HfSnSe₄ (#12) by r2SCAN+rVV10 => imaginary dielectric function ε2 (interband only) at 3 eV 5.1, imaginary dielectric function ε2 (interband only) at 5 eV 9.6
BaSrNiO₄ (#107) by r2SCAN+U => magnitude of CQ(Sr) 5.82 MHz, highest NQR transition frequency for Sr 0.970 MHz, Vzz(Ni) -2.99 ×10²¹ V/m², (Vxx − Vyy)/Vzz at the Ni site 0.00, magnitude of CQ(Ni) 11.7 MHz, highest NQR transition frequency for Ni 5.85 MHz